compound, symmetry, method, result
monoclinic K2Cr2O7 (bichromate of potash), C2/c, r²SCAN, "Pugh's ductility index (B/G) 2.16; longitudinal sound velocity 3.75 km s⁻¹; S-wave velocity VS 2.01 km s⁻¹; average acoustic velocity 2.24 km s⁻¹; Debye temperature TD 264 K; κL,min 0.68 W m-1 K-1"
CuFeSe4, P21/c, r²SCAN, crystal density 6.26 g cm⁻³